DFT results

La$_{2}$Ir$_{3}$GaSi$_{4}$ in P-4m2, no. 115 / PBEsol / E$_{f}$: -0.91 eV per atom
ordered Mg$_{0.5}$Cd$_{0.5}$Se in I-42d, no. 122 / HSE06 / calculated direct band gap: 2.505 eV
ordered BeGeP$_{0.5}$Sb$_{0.5}$As in C2, no. 5 / PBEsol (remark: doubtful: it relaxed to a cell whose proportions differ from the given one's by over 8%) / calculated energy gap: 0.23 eV
Ti$_{8}$Co$_{7}$Ir in I4/mmm, no. 139, P = 4 GPa / PBEsol / average DOS within approximately ±0.4 eV of the Fermi level: 1.100 states/eV per atom / spin polarization near E$_{F}$: 11.68 % / largest atomic spin magnetic moment: 0.999 μB